Computed values

Ru4Al3B2 (P4/mmm), r2SCAN structure by r2SCAN + Boltzmann transport with a constant mean free path (remark: not checked against measurements) → transverse orbital magnetoresistance Δρ/ρ (averaged over three axes, with field times mean free path at 100 T nm) 2.8 %, transverse orbital magnetoresistance Δρ/ρ (averaged over three axes, with field times mean free path at 1000 T nm) 69 %, longitudinal orbital magnetoresistance Δρ/ρ (averaged over three axes, with field times mean free path at 100 T nm) 0.52 %, longitudinal orbital magnetoresistance Δρ/ρ (averaged over three axes, with field times mean free path at 1000 T nm) 6.7 %